Calculated properties

H-saturated Si(100)-(2×1) dimer surface, one H per dimer atom, reaction Si-H* + SiCl4 → Si-SiCl3* + HCl (ligand exchange on a hydrogen-ended surface), 1.18 nm² simulation cell | r2SCAN+rVV10 | Si-Si bond length of the newly formed bond in the product: 2.32 Å